First-principles data

HSE06 ΔSCF on r2SCAN geometries predicts that an O atom (neighbours Zn at 1.94 Å (which has 4 O), Zn at 1.95 Å (4 O), Zn at 2.06 Å (5 O), In at 2.51 Å (6 O); 3.32 Å from the defect) at an O vacancy (charge 0; the missing O was bonded to 2 In and 2 Zn; nearest metals In at 1.7 Å, Zn at 1.8 Å, In at 2.4 Å, Ga at 3.0 Å and Zn at 3.5 Å) in amorphous InGaZnO4 (remark: not checked against measurements; a learned potential made the glass; includes a lasting rearrangement of the glass) has a XPS chemical shift ΔEb of the O 1s level relative to its mean in the defect-free film of -0.78 eV.

optB86b-vdW predicts that a 5-layer stack of WS2 in AbA BcB CbC BcB AbA stacking (sites lettered from the bottom, anions in capitals) (remark: not checked against measurements) has a valence-band maximum (VBM) vs. vacuum above the slab of -5.286 eV and a conduction-band minimum (CBM) measured from the upper-surface vacuum level of -4.186 eV.

r2SCAN+rVV10 predicts that the removal of one surface atom as RuCl3(g) on Cl/Ru(0001) with 4.0 Cl atoms nm⁻² adsorbed on the originally clean surface (0.76 nm² surface cell) (remark: not checked against measurements; an upper bound) has an energy of removal at the most favourable site found, using surface ligands where any are needed of 9.63 eV.

r²SCAN predicts that an In atom (neighbours O at 2.10, 2.18, 2.18, 2.22, 2.25 and 2.34 Å; nearest metal Zn at 2.98 Å; 3.66 Å from the defect) at interstitial H (charge 0; as H on metal; nearest metals Zn at 1.7 Å, In at 1.9 Å, In at 3.4 Å, In at 3.5 Å and Zn at 3.6 Å) in a-In–Ga–Zn–O with cation ratio In:Ga:Zn = 3:1:1 (remark: a learned potential made the glass; the structure isn't a minimum in HSE06; this form is never the stable one in HSE06) has a local s spin magnetization inside the PAW sphere of -0.002 electrons, an atomic p spin population (PAW sphere) of -0.002 electrons and a l = 2 spin population in the atom's PAW augmentation sphere of 0.001 electrons.

PBEsol at r2SCAN's lattice predicts that the Au–C complex (Au_Si–C_Si) in diamond cubic Si (Cs configuration, almost trigonal C3v, q = +1) has a ⟨d(C–Si)⟩ (defect C, 3 neighbors, 64-site cell, 1 k-point) of 1.951 Å.

r²SCAN predicts that an O atom (bonded to 4 In; 2.74 Å from the defect) at an O vacancy holding one H (charge -1; as H on metal; the missing O was bonded to 4 In; nearest metals In at 1.8 Å, In at 2.0 Å, In at 2.6 Å, In at 2.8 Å and In at 3.4 Å) in a-In–Ga–Zn–O with cation ratio In:Ga:Zn = 4:1:1 (remark: not checked against measurements; a learned potential made the glass; it may ionize in a larger cell; metals trap two of the electrons, and in HSE06 such forms are almost never as stable as charge +1; without the cell's charged background, about 0.2 eV higher per unit of positive charge; with the core hole its sign may differ) has an O 1s BE shift (initial state only) vs. mean O BE of the defect-free film of -0.18 eV and a ΔEB(O 1s, initial state) with respect to the same site in the defect-free cell of 0.28 eV.

DD-r2SCAN gives La on Hf's site next to a vacancy of O in monoclinic HfO2 (P21/c) (on the O site with 3 Hf neighbours at a mean 2.08 Å, net spin 0 μB at charge -1 and 1 μB at charge -2) (remark: such values missed their lab check) an E_opt (vertical), electron photoionization to the conduction band from charge -2 of 1.45 eV.

r²SCAN gives the vacancy–vacancy complex (V_As–V_Ga) in zinc-blende GaAs (charge -2, atom: Ga with 3 As at 2.51 to 2.63 Å and 1 Ga at 2.92 Å, 2.0 Å from the defect) a ground-state q_Bader(Ga) of 0.46 e and a Ga Bader charge variation ΔQ with respect to the perfect lattice of -0.21 e.

r2SCAN+rVV10 predicts that the ligand transfer F* + Al(CH3)3 → CH3* + AlF(CH3)2, which hands CH3 to a top Al atom (originally bonded to 3 O and 3 F) on fluorinated α-Al2O3(0001), with 15.3 F per nm² (1.37 nm² cell) (remark: a surface atom is also pulled from its site; the product has a lower form) has a ΔZPE of reaction (separated reactants → separated products) of -0.01 eV.

scalar-relativistic r2SCAN gives a pair of neutral Co and Re atoms in vacuum (for the lowest-energy unrestricted determinant found) an expectation value of the total spin-squared operator S² at r = 1.3 Å of 2.01, an expectation value of the total spin-squared operator S² at r = 1.4 Å of 2.01, an expectation value of the total spin-squared operator S² at r = 1.5 Å of 6.04, an expectation value of the total spin-squared operator S² at r = 1.6 Å of 6.04, an expectation value of the total spin-squared operator S² at r = 1.8 Å of 6.04 and an expectation value of the total spin-squared operator S² at r = 2 Å of 12.07.

r²SCAN predicts that the Σ5 (210)[001] symmetric tilt grain boundary in rock-salt TiN has a largest interstitial void radius, measured to the nearest nucleus of 2.38 Å.

r²SCAN gives interstitial F at the metastable form of the coincidence interface of RuAl(110) with O-terminated α-quartz SiO2(0001) (one solute atom per 1.26 nm², matched at 10:6 surface cells, rotated by 0°, SiO2 strained by 1.1% and -1%) (remark: this method missed its lab check; an idealized interface, with no sites tried inside the SiO2; the partner has distorted; the clean interface may be only metastable; may not be fully relaxed; the host has moments that may be an artifact; the interface was relaxed in a higher electronic state; the conductor would break within itself first; the fracture surfaces are metastable; the bare oxygen-rich face may have a lower form) a Rice-Wang embrittlement energy per solute atom, signed negative for embrittlers and positive for cohesion enhancers, solute ending up on the RuAl fracture surface of -0.69 eV and an areal change in work of separation caused by the solute (negative if embrittling), solute on the RuAl fracture surface of -0.09 J/m2.